Calculated properties

indium gallium zinc oxide [P2/m], nearest-neighbor Sn_{Ga}–F_{i} pair, Ga and Zn ordered in rows, charge +1, spin 1/2, about Cs symmetry, nucleus: F with 2 Zn at 1.95 Å and 1 Sn at 2.07 Å, part of the defect, 2.29 Å from the atom with the most spin by HSE06 => Voronoi spin population of the atom 0.021 electrons, Ns↑ − Ns↓ in the atom's PAW sphere 0.001 electrons, local p-channel spin population (PAW-sphere projection) 0.019 electrons
single iridium adatom on molybdenum (110) subjected to 3% in-plane biaxial compression by r2SCAN+rVV10 => closest Mo separation at the diffusion saddle point (lowest-barrier hop) 2.37 Å, transition-state height above the clean surface's topmost atom, for the lowest-barrier hop 1.89 Å, Bader charge at the transition state of the lowest-barrier hop -0.81 e, abs(ms) of the adatom from Hirshfeld partitioning, saddle point of the lowest-barrier hop 0.00 μB
trisilicon tetranitride, lattice Si atom given an initial recoil energy, one simulation in a β-Si3N4-type supercell of 182 atoms at 0 K, atom bound to 4 N atoms given 56.3 eV of kinetic energy in the [-0.11 -0.13 0.24 1] direction, 23° off the direction of a bonded atom, along a line passing 0.7 Å from the N atom 1.6 Å further on by RPBE on r2SCAN geometries (remark: not checked against measurements) => trajectory maximum of E_pot − E_pot(perfect crystal) 40.40 eV
TiI3 adsorbed on the (131) surface of C54-phase TiSi2 with mixed Si/Ti termination (lattice parameters a < b < c) by detailed balance with unit sticking on r2SCAN+rVV10//rev-vdW-DF2 (remark: the same calculation in rev-vdW-DF2 missed its lab check on binding energies) => log₁₀ of the desorption rate coefficient in s⁻¹ at 200 °C -30.1, log₁₀ of the desorption rate coefficient in s⁻¹ at 300 °C -21.7, log₁₀ of the desorption rate coefficient in s⁻¹ at 400 °C -15.8
NO adsorbed on Ru(10-15) by rev-vdW-DF2 => ΔE_ZPE,ads 0.05 eV, net adsorbate charge (Bader partitioning of the electron density) -1.08 e, adsorption-induced work function change at a coverage of one adsorbate per 1.35 nm² 0.07 eV, highest harmonic wavenumber of the adsorbate 685 cm-1
gaseous Sc(OMe), name: methoxoscandium by binary-encounter-Bethe (BEB) theory on Hartree-Fock orbitals with an ωB97M-V threshold (remark: not checked against measurements; its ionization threshold is unsure; Hartree-Fock's electronic state may differ from DFT's) => electron-impact TICS at 50 eV 9.41 Å², electron-impact TICS at 70 eV 9.44 Å², electron-impact TICS at 100 eV 8.90 Å², electron-impact TICS at 200 eV 6.90 Å², electron-impact TICS at 500 eV 4.02 Å², electron-impact TICS at 1000 eV 2.44 Å²
electron-impact ion-pair formation from gas-phase NbH4 giving NbH3⁺ and H⁻ by B2GP-PLYP-D3(BJ)//ωB97X-D3(BJ) (remark: not checked against measurements) => 0 K thermochemical limit for the reaction 10.19 eV
rutile-phase TiO2 containing 2 Sc in place of Ti and 1 vacant O site per 8 formula units, (110) film commensurately strained to a MoO2 substrate, minimum-energy configuration among those examined, Cm symmetry by r2SCAN+rVV10 (remark: not checked against measurements; for one orientation of the dopants) => elastic strain energy relative to the stress-free state 289.3 meV per formula unit, average in-plane stress (tensile positive) -4.0 GPa, film in-plane strain set through the basal cell parameter (positive in tension) 4.55 %, in-plane epitaxial strain applied through c (positive for tension) -8.97 %
copper [Fm-3m], under uniaxial tension along [111], all other stress components relaxed by RPBE (remark: the same calculation in r2SCAN missed its lab check; in r2SCAN an instability sets in before the peak) => ideal strength in tension (first peak of the true stress vs. strain curve) 18.7 GPa
the gas-phase dissociative electron attachment e⁻ + SiH(vinyl) → SiH + C2H3⁻ by B2GP-PLYP-D3(BJ)//ωB97X-D3(BJ) (remark: not checked against measurements) => 0 K thermochemical limit for the reaction 2.99 eV
lone silver atom on a free-standing one-layer 1H-MoSe2 membrane with one vacant Se column (two Se atoms missing), adatom at its adsorption site, supercell with 79 sheet atoms by HSE06+rVV10 on r2SCAN+rVV10 geometries => energy of the highest occupied state referenced to the atom-side vacuum level -5.15 eV, LUMO energy referenced to vacuum at the atom-bearing face -3.98 eV
perovskite cell of 4 SrTiO3 units with 1 of its strontium atoms replaced by barium, (001) film clamped to the lattice of SrMoO3, space group Pmm2 by DD-PBE0 on r2SCAN+rVV10 geometries (remark: not checked against measurements; for one orientation of the dopants) => theoretical Eg 3.5 eV
zinc-blende SiGe [F-43m], Zn on Si's site, an ordered alloy, charge -2 by r2SCAN (remark: such values missed their lab check; one k-point can split like atoms by about 0.3 eV) => initial-state Ge 2p core-level binding-energy shift relative to the perfect crystal, averaged over 4 atoms 2.4 Å from the defect center -1.19 eV
the aqueous cleavage of the Si-C bond of Si(OSiH3)3-CH3 (a cluster model of a low-k organosilicate) by H3PO4, 3 further explicit waters, etchant at 1 mol/L, direct path with no adduct by ωB97M-V/C-PCM//B3LYP-D4 (remark: this method missed its lab check; the change with temperature is unreliable) => log10 k (Eyring, per bond, k in s⁻¹, 80 °C, 1 M etchant) -17.6, log10 k (Eyring, per bond, k in s⁻¹, 160 °C, 1 M etchant) -14.1
hcp Ru(0001) / one sheet of h-BN / hcp Ru(0001) junction, bottom→top, matched at 13:16:13 surface cells, ≤ 1.4% strain, relative twists 14° then 14° between adjacent close-packed rows, zigzag edge direction of the sheet by LAK + Landauer transport (remark: the same calculation in r2SCAN missed its lab check on sharp joins of pure metals; an idealized interface; a layer is distorted or partly rebuilt) => specific resistance (resistance × area) 3.63 fΩ m², mean electron reflectance 85.9 %, Landauer–Büttiker conductance per unit area 0.2370 ×10¹⁵ S/m²
stack of α-In2Se3-type Ga2Se3 (fourfold side up), α-In2Se3-type Ga2Se3 (fourfold side down) and α-In2Se3-type Ga2Se3 (fourfold side up) (bottom to top) in AcBbA BcCaB CbAaC stacking, registry given bottom first, anions in caps by rev-vdW-DF2 (remark: not checked against measurements) => perpendicular separation of neighbouring atomic planes across the gap between layers 1 and 2 from the bottom 3.214 Å, perpendicular separation of neighbouring atomic planes across the gap between layers 2 and 3 from the bottom 3.090 Å